Computed values

crystal, space group, case, theory, result
Sr2Pd3Sn, R-3m, 119Sn Mössbauer spectrum, r²SCAN, chemical isomer shift of tin relative to SnO2 or CaSnO3 1.57 mm/s; nuclear quadrupole splitting of Sn -0.30 mm/s; Sn-site Vzz 3.64 ×10²¹ V/m²; quadrupole asymmetry parameter for tin 0.00
SrCa3Ag8, "R3m, #160", -, r²SCAN, bare plasma frequency ωpl 4.10 eV; r.m.s. Fermi speed 4.91 ×10⁵ m/s; interconnect figure of merit ρλ 16.7 ×10⁻¹⁶ Ω m²; minimum unscreened plasma frequency 3.99 eV; maximum plasma frequency 4.32 eV; figure of merit ρλ along the optimal transport axis 16.1 ×10⁻¹⁶ Ω m²
AcZnPuO6, "P312, #149", -, r²SCAN, average volume per atom 15 Å^3/atom
NiPdGa, "Pnma, #62", -, r²SCAN, g(EF) 0.51 per eV per atom